Calculated properties

[PBEsol+D3(BJ)] GaBP2 (space group P-4m2): atomic volume = 15.4 Å³ per atom